formula  space group  system  functional  remark  result
hafnium zirconate  Pc, no. 7  complex of a F-on-O substitution and a Ga-on-Hf substitution, polar orthorhombic phase, Hf and Zr in alternate (001) planes, charge -1, spin 1/2, on the O site with 2 Hf and 1 Zr at a mean 2.11 Å, about C1 symmetry, nucleus: O with 2 Zr at 2.07 to 2.14 Å and 1 Hf at 2.10 Å, 2.77 Å from the atom with the most spin  DFT-HSE06  this charge is never the stable one  p-orbital spin population in the atom's PAW sphere 0.017 electrons
dissociation of MoF4* into MoF3* and F* on the Si-terminated Mo3Si(110) surface precovered with 17.7 Si atoms/nm²  -  simulation cell of 1.35 nm² in the surface plane  RPBE//rev-vdW-DF2  an adsorbed state may be short-lived; the surface itself rearranges; the search may have missed a lower arrangement of the layer; no saddle, as the path falls straight to the products; the top lies below the separated reactants or products  energy of the highest point on the proposed reaction path with respect to the isolated adsorbed products 1.39 eV
aluminium nitride  -  complex of an Y-on-Al substitution and an Al-site vacancy, charge 0, spin 3/2, about Cs symmetry, nucleus: N with 3 Al at 1.87 to 1.89 Å, with the most spin, mean of 2 alike  DD-PBE0 on HSE06 geometries  -  ¹⁴N isotropic hyperfine coupling constant 9.46 MHz; ¹⁴N anisotropic hyperfine constant b (A∥ = a + 2b) 12.3 MHz; CQ(¹⁴N) 5.43 MHz; net spin within the atom's Voronoi cell 0.821 electrons
CoAl  Pm-3m  in shear on (110) along [1-11], other stresses relaxed  DFT-r2SCAN  -  G (small strain) 125 GPa
alpha-aluminium oxide  R-3c, no. 167  complex of a C-on-O substitution and a Mg-on-Al substitution, ground-state structure at each charge state q  DFT-r2SCAN  the supercell may bias an open shell's anisotropy; not checked against measurements  biaxial strain coefficient of the formation energy ((001) plane, tensile strain positive) in charge state -1, Fermi energy at the valence-band maximum -311 meV/%; rate of change of the formation energy with uniaxial-stress tensile strain along [100], q = -1, Fermi energy at the valence band edge, lowest value over orientations -139 meV/%; max ∂E_form/∂ε for [100] uniaxial stress, tension positive, maximum taken over orientations, charge state q = -1, εF = VBM -82 meV/%
pristine (111) facet of Ir  -  ordered monolayer of the alcohol C12H26O (R-OH → RO* + ½ H2, R = dodecyl), 4.49 × 10¹⁴ molecules/cm², 2 per cell  r2SCAN+rVV10 on rev-vdW-DF2 geometries  not checked against measurements; a thicker slab probably binds a little more strongly  average reaction energy per adsorbate (uncoated surface and gas as reference, negative = favourable) -1.03 eV
the aqueous cleavage of the Si-C bond of Si(OH)2-CH2 in the ring Si(OH)2CH2(SiH2CH2) (a cluster model of SiC or SiCO) by HF  -  3 further explicit waters, etchant at 1 mol/L, associative path  LC-ωPBE-D3(BJ)/SMD//B3LYP-D4  this method missed its lab check; the change with temperature is unreliable  lg(k/s⁻¹) per bond from Eyring theory at 80 °C and c(etchant) = 1 mol/L -4.1
alpha-quartz germanium oxide  -  complex of a Ge-site vacancy and an interstitial H atom, charge 0, C1 symmetry, local vibrational mode: the 2nd highest of 4, mostly of atoms other than the defect's H and O, in a phonon gap  DFT-r2SCAN  its lab check passed, but had no case like this  harmonic frequency ω 762 cm-1; harmonic wavenumber after ¹⁶O → ¹⁸O isotopic substitution of one oxygen atom 0.97 Å from the defect's hydrogen 728 cm-1
zinc monoxide  -  Cr-on-Zn substitution, charge state +2, 2 unpaired electrons, free-carrier scattering neglected, defect concentration 1 × 10²⁰ cm⁻³, directionally averaged  r2SCAN + T-matrix and Boltzmann transport  this method missed its lab check on dopants that give free carriers; the defect's scattering is probably a little low; leaves out scattering by the defect's spin or reorientation  LTC at room temperature with the defect modelled solely by changes in interatomic force constants 36.5 W/m·K
amorphous In-Zn-O with In:Zn = 2:1  -  O atom (bonded to 2 In and 2 Zn; 3.81 Å from the defect) at an O vacancy holding two H (charge +2; as one H on metal and a hydroxyl; the missing O was bonded to 4 In; nearest metals In at 2.1 Å, In at 2.3 Å, In at 2.3 Å, In at 2.7 Å and Zn at 3.7 Å)  DFT-r2SCAN  not checked against measurements; a learned potential made the glass; without the cell's charged background, about 0.2 eV higher per unit of positive charge; with the core hole its sign may differ  initial-state chemical shift of the O 1s binding energy from its mean in the defect-free film -0.17 eV; O 1s binding energy shift in the initial-state approximation, relative to the same atom without the defect -0.03 eV
hexagonal lanthanum(III) oxide  P-3m1, no. 164  complex of a F-on-O substitution and an O-site vacancy, charge -3, spin 1, on the O site with 6 La at a mean 2.73 Å and the O site with 4 La at a mean 2.39 Å, about C1 symmetry, nucleus: La with 6 O at 2.31 to 2.72 Å and 1 F at 2.95 Å, 3.83 Å from the atom with the most spin  DD-PBE0 on HSE06 geometries  hardly checked against measurements for such a metal; the ground state is unsure; the orbital term is left out, and may be large; the isotropic part lacks core polarization  isotropic part of the ¹³⁹La hyperfine tensor 114 MHz; b(¹³⁹La) (A∥ = a_iso + 2b) 12.6 MHz
Ge(111), with one H on each top Ge atom  -  recoil ejection of Ge from the surface, kick along the outward normal to the Ge atom, which has 4 Ge-Ge bonds to the surface and lies 2.34 Å below the highest atom, 1.25 nm² cell at 0 K, one trajectory after a recoil of 11.12 eV  r2SCAN molecular dynamics  -  normal kinetic energy of the Ge atom at 80.44 fs 3.73 eV; normal kinetic energy of the Ge atom at 98.04 fs 2.47 eV; normal kinetic energy of the Ge atom at 117.84 fs 1.66 eV; normal kinetic energy of the Ge atom at 144.24 fs 1.14 eV; normal kinetic energy of the Ge atom at 177.24 fs 0.80 eV